| crystal | symmetry | functional | result |
|---|---|---|---|
| HfMn$_{2}$Al$_{5}$ | I4/mmm | SevenNet-0 (machine-learned potential) | E$_{f}$ -0.33 eV atom⁻¹ |
| Ti4AlC2Se | P-6m2 | LDA | density of electronic states g(E) within roughly 0.2 eV on either side of the Fermi level 0.259 states/eV per atom |
| B2 PdAl | - | HSE06 | compression modulus 166 GPa |
| MoPt3S8 | C2/m | r²SCAN+rVV10 | density of electronic states g(E) within roughly 0.4 eV on either side of the Fermi level 0.285 states/eV per atom |